Simulation summary

HSE06-D3(BJ)//r²SCAN+rVV10 gives the etch step (*N)2(*NH)SiF + CF4(g) → (*N)2SiF2 + *NH(CF3) (CF4 breaking the Si-N back bond (to *NH)) on β-Si3N4(0001) with a mixed termination of 6.0 NH and 6.0 F per nm² (cell area 1.50 nm²) (remark: not checked against measurements) an adsorption energy of the pre-reaction complex (negative if exothermic) of -0.17 eV, a reaction energy ΔEr (product relative to isolated reactants) of 2.99 eV and a reaction energy E_rxn of product formation at the best site located, referenced to infinitely separated reactants of 2.64 eV.
RPBE//r²SCAN+rVV10 predicts that the ligand transfer F* + B(CH3)3 → CH3* + BF(CH3)2, which hands CH3 to a top Hf atom (originally bonded to 5 F and 1 O) on amorphous HfO2 surface with an F coverage of 6.7 nm⁻² (1.19 nm² supercell) (remark: not checked against measurements; one patch of a glass that a learned potential made; the surface is metastable, as it has a lower form) has an adsorption energy of the unreacted molecule (negative = exothermic) of 0.60 eV, a reaction energy at infinite separation of both reactants and products of 0.76 eV, a reaction energy before product desorption, relative to the separated reactants of 0.91 eV and an energy to desorb the gaseous product of -0.14 eV.
HSE06-D3(BJ)//r²SCAN+rVV10 with a ωB97M-V cluster correction gives the etch step (*Ge)(*GeH)2GeH + NF2(g) → (*Ge)(*GeH)2Ge• + NHF2(g) (NF2• taking H) on (110)-oriented germanium in which every top surface atom carries one H atom (cell area 1.36 nm²) (remark: not checked against measurements) an adsorption energy of the pre-reaction complex (negative if exothermic) of -0.11 eV, an energy of reaction for infinitely separated reactants and products of -0.22 eV, an energy of the adsorbed products relative to the separated reactants of -0.40 eV and an E_des of the gaseous product of 0.18 eV.
rev-vdW-DF2//r²SCAN+rVV10 predicts that the reaction H2S(g) → SH* + H* (dissociative adsorption) at neighbouring atoms of two dimers in one row (bare Si and bare Si) on 2×1-reconstructed clean Si(001) (2.36 nm² supercell) (remark: not checked against measurements) has a precursor-state adsorption energy before reaction (negative = bound) of -0.92 eV.
HSE06-D3(BJ)//r²SCAN+rVV10 gives the etch step (*O)SiF3 + H(g) → *OH + SiF3(g) (H• breaking the last Si-O back bond, from the O side; once the site has reacted with 2 HF) on amorphous SiO2 surface with an F coverage of 4.1 nm⁻² (1.45 nm² cell, Si site starting with 1.56, 1.57 and 1.57 Å bonds to F and one 1.60 Å bond to O) (remark: not checked against measurements; one patch of a glass that a learned potential made; one site of one small amorphous model; the surface is metastable, as it has a lower form) an adsorption energy of the unreacted molecule (negative = exothermic) of -0.05 eV and a reaction energy at infinite separation of both reactants and products of 0.98 eV.